First-principles data

Calculations on gaseous CH2SH (name: sulfanylmethyl radical) with binary-encounter-Bethe (BEB) theory on G0W0 levels//ωB97X-D3(BJ) (remark: not checked against measurements) yield a peak position of the electron-impact ionization cross section of 65 eV. With BEEF-vdW on rescaled rev-vdW-DF2 geometries, we obtain for H_Ti in TiSi(210) (Si/Ti-terminated, site depth 5.1 Å) (axes b < c < a, H sits at the side of the vacancy, whose formation is included) (remark: the same calculation in rev-vdW-DF2 missed its lab check on pure metals) an E_f(H_Ti) with μ_H = ½ E(H₂, g) and μ_Ti from bulk Ti of 3.44 eV. With LDA, we obtain for a 6-layer stack of MoS2 in AbA CaC AbA CaC AbA BcB stacking (sites lettered from the bottom, anions in capitals) (remark: not checked against measurements) a van der Waals gap between the facing atomic planes of layers 1 and 2 from the bottom of 2.892 Å, a van der Waals gap between the facing atomic planes of layers 2 and 3 from the bottom of 2.896 Å, a van der Waals gap between the facing atomic planes of layers 3 and 4 from the bottom of 2.897 Å, a van der Waals gap between the facing atomic planes of layers 4 and 5 from the bottom of 2.896 Å and a van der Waals gap between the facing atomic planes of layers 5 and 6 from the bottom of 2.889 Å. With r2SCAN, we obtain for a complex of a Sc vacancy defect and C in an interstitial position in Al₂Sc (space group Fd3̄m) (remark: not checked against measurements; a host atom left its site as it relaxed; only metastable, as the same atoms are lower as a pair) a formation energy above that of the most favorable C site, at the Al-rich extreme where the formation energy of a native defect falls to zero of 0.96 eV, a formation energy above that of the most favorable C site, at the Sc-rich extreme where the formation energy of a native defect falls to zero of 3.09 eV and a formation energy above that of the most favorable C site, for chemical potentials at the middle of their allowed range of 2.02 eV.